## monoclinic HfO2 (P21/c), B on Hf's site, in its lowest form at each charge
DFT-HSE06 results
remark: not checked against measurements
relaxation volume at charge -1, Fermi level at the top of the valence band: 2.1 Å³
relaxation volume of the defect with charge -1, electron chemical potential at the CBM: 2.1 Å³
dE_f/dε_∥ ((001) biaxial strain, tension positive, charge state -1, EF = E_VBM): -28 meV/%
dE_f/dε (uniaxial stress ∥ [100], tensile ε > 0, q = -1, EF = E_VBM): -90 meV/%

## bare Cu(111), butyl(dimethylamino)dimethylsilane adsorbed, 1.48 nm² cell
rev-vdW-DF2//r2SCAN+rVV10 results
remark: this method missed its lab check on desorption
molecular ΔE_ads (negative for binding): -0.95 eV

## the reaction BH* → B* + H* on Mo(110) precovered with 23.2 B per nm², 1.12 nm² cell
harmonic transition-state theory on RPBE//rev-vdW-DF2 results
log10 of the forward rate constant in s⁻¹ at 200 °C: 12.1
log10 of the forward rate constant in s⁻¹ at 300 °C: 12.2
log10 of the forward rate constant in s⁻¹ at 400 °C: 12.3
log10(k_rev/s⁻¹) at 300 °C, per site at unit coverages: 8.7

## a-In-Ga-Zn-O (In:Ga:Zn = 1:2:1) containing an H_i defect, 171-atom model no. 8
DFT-HSE06 results
remark: a learned potential made the glass; not checked against measurements; the RPA puts such levels lower in energy
+1/-1 charge-state transition level measured downward from the CBM (each charge at its preferred site, non-hydride configurations excluded at -1): -0.47 eV
depth of the thermodynamic transition level ε(+1/-1) below the CBM, using the most stable site for each charge: -0.15 eV

## gaseous Rh(SiH3)(CO)2, name: dicarbonyl(silyl)rhodium
CCSD(T)//ωB97X-D3(BJ) results
remark: not checked against measurements
vertical ionization energy: 8.23 eV
IP_ad: 7.97 eV
VEA: 1.25 eV
adiabatic electron affinity: 1.57 eV
negative-ion vertical detachment energy: 1.76 eV

## the aqueous half-reaction [Ce(OH)(H2O)7]³⁺ + H2O + e⁻ ⇌ [Ce(OH)(H2O)8]²⁺
r2SCAN-D4/SMD//B3LYP-D4 with 12 explicit outer waters results
remark: the method's mean absolute error on like measurements is 0.30 V; Ce's f orbital was held fixed, which can move it by several kJ/mol
standard redox potential (vs. SHE): 0.73 V

## formation of the FCO⁺/H⁻ ion pair in electron collisions with free HCOF molecules
r2SCAN-D4//ωB97X-D3(BJ) results
remark: not checked against measurements
thermochemical onset at 0 K: 12.95 eV

## rs-Al0.67Sc0.33N with 12.5 cation% Gd, cell and ions relaxed to zero stress, single Al26Sc16Gd6N48 SQS cell
DFT-r2SCAN results
remark: not checked against measurements
cell parameter a: 4.391 angstrom

## free-standing (112) slab of tetragonal (P42/nmc) ZrO2 with 8 cation layers, (a, b, c) = (3.6, 3.6, 5.2) Å for indexing, bare slab in a (1 × 2) simulation cell
one-shot HSE06 on r2SCAN+rVV10 orbitals and geometries results
remark: not checked against measurements; it may have no barrier to the lower form; only metastable; the k-mesh can miss a band edge
depth of the bulk conduction band minimum below the higher of the two surface vacuum levels: 1.95 eV
EA (bulk band edge, lower-vacuum-level surface): 1.63 eV

## magnesia (MgO), Mg vacancy (V_Mg), charge -1, spin 1/2, about C4v symmetry, nucleus: O with 6 Mg at 2.08 to 2.15 Å, 2.93 Å from the atom with the most spin, mean of 4 alike
DFT-HSE06 results
remark: HSE06, which gave the structure, may spread the hole too far
p-orbital spin population in the atom's PAW sphere: 0.024 electrons

## initially bare Ge(100), with buckled dimers (p(2×2)), after adsorbing 12.5 Br per nm², removal of one surface atom as GeBr4(g), 1.28 nm² cell
rev-vdW-DF2//r2SCAN+rVV10 results
remark: not checked against measurements; a rebuilt layer, which a real surface needn't reach; an upper bound
lowest removal energy found among the sites, with any ligands supplied by the surface: 1.69 eV

## Hf0.5Zr0.5O2 (polar orthorhombic Pca2₁) doped with Gd on 6.25% of the cation sublattice and charge-balanced by vacancies on 1.56% of O sites, (001) film with εxx = εyy = 0% in the film plane, one Hf15Zr15Gd2O63 SQS supercell, homogeneous reversal via space group Pbcm, O atoms traversing the cation planes
r2SCAN+rVV10 results
remark: not checked against measurements
switching barrier Eb: 145.3 meV per formula unit
total energy change on polarization reversal with the dopant configuration frozen: 3.9 meV per formula unit
Ps = ΔP/2 along the c axis: 66.2 μC/cm²

## amorphous oxide of Ga and Zn in the atomic ratio 1:2, O atom (bonded to 2 Ga and 1 Zn; 3.55 Å from the defect) at an O vacancy (charge +2; the missing O was bonded to 1 Ga and 2 Zn; nearest metals Zn at 2.5 Å, Zn at 2.5 Å, Ga at 2.9 Å, Ga at 3.1 Å and Ga at 3.4 Å)
HSE06 on r2SCAN geometries results
remark: such values missed their lab check; a learned potential made the glass; includes a lasting rearrangement of the glass
¹⁷O quadrupolar coupling constant C_Q: 5.79 MHz

## Al(C2H5)3* + RuCl2(CO)3* → Al(C2H5)3Cl* + RuCl(CO)3* on RuAl(100) (Al termination)
harmonic transition-state theory on r2SCAN+rVV10//rev-vdW-DF2 results
remark: the same calculation in rev-vdW-DF2 missed its lab check on barriers; a pose with a barely broken bond is lower; only an estimate, as no saddle converged
log10(k_rev/s⁻¹) at 300 °C, per site at unit coverages: 6.4

## F in place of one Ru atom in the top plane of the stepped Ru(10-15) surface, F relaxes off the site
rev-vdW-DF2 results
remark: this method missed its lab check on pure metals
E_f(F_Ru) vs. HF(g) − 0.5 H2(g) and solid Ru: -0.32 eV
ΔE_seg (this site minus the equivalent site at 3.9 Å depth): -4.75 eV

## interstitial H in amorphous Ga2O3, 180-atom sample no. 7
DFT-r2SCAN results
remark: a learned potential made the glass; not checked against measurements; the RPA puts such levels lower in energy
+1/-1 charge-state transition level measured downward from the CBM (each charge at its preferred site, non-hydride configurations excluded at -1): -0.49 eV
depth of the thermodynamic transition level ε(+1/-1) below the CBM, using the most stable site for each charge: -0.12 eV

## aluminum nitride (AlN) (P6_3mc), ordered Mg-for-Al substitution (1 per 8 Al sites), WZ structure, P3m1 Al7MgN8 cell, charge state q = 0, (10-10)[-12-10] shear loading, other σij = 0
HSE06 on r2SCAN geometries results
remark: on a coarse k-mesh that may miss the band edges
energy gap Eg at the strain where the r2SCAN stress is largest (top of the filled states to bottom of the empty states, vanishing if the solute adds free electrons or holes): 0.54 eV

## TaCl5 on fully dehydroxylated α-quartz SiO2(0001), closed by siloxane bridges, molecular adsorption, coverage 0.70 nm⁻²
r2SCAN+rVV10 results
surface distortion energy: 0.01 eV
E_def(adsorbate): 0.09 eV
interaction energy of adsorbate and substrate frozen in their adsorbed geometries: -0.52 eV
nonlocal dispersion component of E_ads: -0.37 eV
ΔZPE_ads: 0.01 eV
highest adsorbate harmonic frequency: 426 cm-1

## gas-phase reaction Zn(NiPr2)2 → Zn(NiPr2) + NiPr2
CCSD(T)//PBE0-D3(BJ) results
remark: not checked against measurements
DH_298 (bond dissociation enthalpy): 329.2 kJ mol⁻¹

## nickel monosilicide (NiSi) (Pnma), interstitial H atom (H_i), preferred site, H chemical potential from H2(g)
RPBE on rescaled r2SCAN geometries results
remark: not checked against measurements
E_sol (no ZPE): 1.10 eV
heat of solution with the ZPE correction calculated in r2SCAN: 1.13 eV

## the reaction CH2CHCHCH2* → CH2CHCHCH* + H* on N/Ti-terminated TiN(100)
harmonic transition-state theory on RPBE//rev-vdW-DF2 results
log10 of the forward rate constant in s⁻¹ at 200 °C: -6.0
log10 of the forward rate constant in s⁻¹ at 300 °C: -2.5
log10 of the forward rate constant in s⁻¹ at 400 °C: -0.1
log10(k_rev/s⁻¹) at 300 °C, per site at unit coverages: 7.1
log10 of the reactive sticking probability at 300 °C: -20.1

## Ir(acac)3 adsorbed on Ir(111) precovered with 1.2 acac per nm², 1.61 nm² cell, acac: acetylacetonate
RPBE//rev-vdW-DF2 results
remark: the same calculation in rev-vdW-DF2 missed its lab check on clean surfaces
binding energy to the surface (negative if bound): 2.89 eV
ΔΔE_ads vs. clean surface (positive = weaker binding): 1.36 eV

## β-silicon nitride, H atom occupying a N lattice site (H_N), site: N, Wyckoff 2c (3-fold axis), charge state: +2
DFT-r2SCAN results
nearest-neighbor H–Si distance: 1.75 angstrom
interatomic distance r_H–Si (2nd nearest Si): 1.77 angstrom
H–Si distance (3rd nearest Si atom): 2.70 angstrom

## LaAg2In (Fm-3m), r2SCAN-optimized geometry
r2SCAN+SOC + Boltzmann transport with a constant mean free path results
remark: the same calculation in r2SCAN missed its lab check; the lattice has imaginary phonons at 295 K in one or more functionals
apparent Hall density at T = 295 K based on the magnitude of the average RH: 1.89 ×10²² cm⁻³
Hall mobility per nanometre of carrier mean free path (T = 295 K): 1.74 cm² V⁻¹ s⁻¹

## the fcc Rh(111) / 7 atomic planes of bcc Ta(110) / fcc Rh(111) junction, listed from the bottom up, matched at 11:9:11 surface cells, strained by up to 0.4%, each crystal's close-packed rows turned from the last one's by 5° then 5°, the two leads aligned
r2SCAN + Landauer transport results
remark: this method missed its lab check on sharp joins of pure metals; an idealized interface; it has moments that may be an artifact
AR: 1.58 fΩ m²
average reflection probability R: 77.7 %
Landauer–Büttiker conductance per unit area: 0.4919 ×10¹⁵ S/m²

## CCHCHCHCO_ads on nickel (111)
optB88-vdW//rev-vdW-DF2 results
remark: the same calculation in rev-vdW-DF2 missed its lab check
E_form (ref. CH4(g), H2O(g), H2(g)): 5.77 eV

## the aqueous cleavage of the Sn-O bond of Sn(OH)3-OSn(OH)3 (a cluster model of SnO2) by OH⁻, 2 further explicit waters, etchant at 1 mol/L, hydrolysis
PBE0-D3(BJ)/SMD//B3LYP-D4 results
remark: this method missed its lab check; the metal has fewer neighbors than in many solids, so may react far more easily than its film; the metal may hold too few waters; ωB97M-V's barriers on metals are below measured ones; forms with a further bridge, which can be much lower, were left out
overall free-energy barrier ΔG‡ (25 °C, largest climb from the reactants or any earlier minimum): 42.8 kJ mol⁻¹
log10(k_Eyring/s⁻¹) per bond at 25 °C with 1 mol/L etchant: 5.3

## pair of neutral Xe and W atoms in vacuum, energies in the center-of-mass system, collision at zero impact parameter, lowest state found
scalar-relativistic PBE0 results
remark: not checked against measurements; lacks spin-orbit coupling, which matters here
distance of closest approach at 1 eV: 2.495 angstrom
distance of closest approach at 3 eV: 2.214 angstrom
distance of closest approach at 10 eV: 1.886 angstrom
distance of closest approach at 30 eV: 1.602 angstrom
distance of closest approach at 100 eV: 1.291 angstrom

## gallium(III) nitride (GaN), Li atom occupying a Ga lattice site (Li_Ga), charge -1, spin 1/2, about C3v symmetry, nucleus: Ga with 4 N at 1.93 to 1.96 Å, 1.94 Å from the atom with the most spin, mean of 3 alike
DD-PBE0 on HSE06 geometries results
remark: the isotropic part lacks core polarization
⁶⁹Ga isotropic hyperfine coupling: -88.6 MHz
axial hyperfine coupling constant b of ⁶⁹Ga (with A∥ = a + 2b): -0.56 MHz

## an extra La atom in amorphous Si2N2O, charge +1, Fermi level at mid-gap, mean over cells' lowest sites
DFT-r2SCAN results
remark: not checked against measurements; a learned potential made the glass; the guest binds to a flaw of the glass in some cells; the glass settled further in some cells
incorporation energy with respect to bulk La: -2.79 eV
formation energy with μ_La set to the energy of an isolated La atom: -6.71 eV

## gaseous RhMe3⁻, doublet, anion of: trimethylrhodium
ωB97X-D3(BJ) results
ZPE: 2.816 eV

## InGaZnO4 (amorphous, low density, 4.75 g/cm³), O atom (bonded to 2 Ga and 1 Zn; 2.58 Å from the defect) at an O vacancy (charge +2; the missing O was bonded to 2 In and 1 Ga; nearest metals In at 2.2 Å, Ga at 2.3 Å, Zn at 2.8 Å and In at 3.3 Å)
DFT-r2SCAN results
remark: not checked against measurements; a learned potential made the glass; includes a lasting rearrangement of the glass; without the cell's charged background, about 0.2 eV higher per unit of positive charge; with the core hole its sign may differ
initial-state chemical shift of the O 1s binding energy from its mean in the defect-free film: 0.33 eV
initial-state O 1s core-level binding energy shift relative to the same atom in the defect-free structure: 0.23 eV